Calculated properties

[r2SCAN+U+rVV10 shifted to the HSE06 gap] NaNiCl4 in P-1: α_dir(589 nm) = 26 per μm
[r2SCAN] Ti3NbIn2N2 in P3m1 (remark: metallic, and in good metals electrons carry most of the heat): K/G = 1.64, longitudinal sound velocity = 6.38 km s⁻¹, sound velocity v_T (shear mode) = 3.70 km s⁻¹, Debye-averaged speed of sound = 4.11 km s⁻¹, Θ_D = 501 K, κ_min = 1.3 W/mK
[r2SCAN] Pd3AuSb8 in R-3, 197Au Mössbauer spectrum: quadrupolar splitting for Au = -0.21 mm/s, principal component of the electric field gradient at the gold site = -1.94 ×10²¹ V/m², gold electric field gradient (EFG) asymmetry parameter = 0.00
[r2SCAN+rVV10] Ho6RhBi2 in P-62m: energy above the convex hull = 10 meV per atom
[HSE06 with spin–orbit coupling] Ru2TiGe in Fm-3m, electrons: Seebeck coefficient (1e+18 cm⁻³ doping, 300 K) = -506 μV/K, Seebeck coefficient (1e+19 cm⁻³ doping, 300 K) = -311 μV/K, Seebeck coefficient (1e+20 cm⁻³ doping, 300 K) = -149 μV/K, Seebeck coefficient (1e+21 cm⁻³ doping, 300 K) = -118 μV/K
[r2SCAN] Ag3AuZn2 in C2/m, 197Au Mössbauer spectrum: quadrupolar splitting for Au = 0.80 mm/s, principal component of the electric field gradient at the gold site = 7.38 ×10²¹ V/m², gold electric field gradient (EFG) asymmetry parameter = 0.40
[HSE06] (12-30)-oriented Sr3V2O3S4 surface in P6_3, terminated by Sr (out of Sr2O) over O, S, O (out of OS), S (out of OS), VS, SrO (out of Sr2O) and S, from the bulk band edges: surface EA = 2.45 eV
[GW (G0W0 from r2SCAN)] MgCd2ZnO4 in Imma: theoretical band gap = 2.33 eV
[r2SCAN+rVV10] Au(001) on TiSi2(001) (C49 structure): wetting angle = 0 degrees
[r2SCAN+rVV10] Pt3RhTe8 in R-3m: principal component of the electric field gradient at the platinum site = 8.79 ×10²¹ V/m², platinum electric field gradient (EFG) asymmetry parameter = 0.06
[r2SCAN] ScMnGa4 in Pmma: principal component of the electric field gradient at the scandium site = 0.15 ×10²¹ V/m², scandium electric field gradient (EFG) asymmetry parameter = 0.03, magnitude of the Sc quadrupole coupling constant = 0.800 MHz, maximum scandium nuclear quadrupole resonance (NQR) frequency = 0.171 MHz, principal component of the electric field gradient at the manganese site = 2.08 ×10²¹ V/m², manganese electric field gradient (EFG) asymmetry parameter = 0.75
[HSE06 with spin–orbit coupling] ordered Ca2Ge0.5Si0.5 in R-3m, holes: Seebeck coefficient (1e+18 cm⁻³ doping, 600 K) = 874 μV/K, Seebeck coefficient (1e+19 cm⁻³ doping, 600 K) = 694 μV/K, Seebeck coefficient (1e+20 cm⁻³ doping, 600 K) = 496 μV/K, Seebeck coefficient (1e+21 cm⁻³ doping, 600 K) = 298 μV/K